First-principles data

formula; space group; method; remark; result
tetragonal LaYAgZn intermetallic; P4mm; PBEsol; -; "near-Fermi-level density of states (DOS, window half-width ≈ 0.2 eV) 0.978 states/eV per atom; mean Fermi speed 2.739 10⁵ m/s; Hill shear modulus 24.03 GPa; aggregate Young's modulus Y (VRH) 63.90 GPa; elastic stiffness constant C11 81.27 GPa; elastic stiffness constant C12 51.45 GPa"
La6InSn3; Pmm2; r2SCAN-L; doubtful; near-Fermi-level density of states (DOS, window half-width ≈ 0.2 eV) 1.091 states/eV per atom
SnSe; P3m1; LDA; doubtful: it relaxed to a cell whose proportions differ from the given one's by over 8%; "near-Fermi-level density of states (DOS, window half-width ≈ 0.2 eV) 0.153 states/eV per atom; mean Fermi speed 6.681 10⁵ m/s"
monoclinic In3AlN3Sb; Cm; PBEsol; -; "near-Fermi-level density of states (DOS, window half-width ≈ 0.2 eV) 0.050 states/eV per atom; Hill shear modulus 40.07 GPa; aggregate Young's modulus Y (VRH) 106.4 GPa; Poisson's ratio (Voigt–Reuss–Hill average) 0.328; polycrystalline longitudinal sound velocity 4.962 km s⁻¹; polycrystalline transverse sound velocity 2.513 km s⁻¹"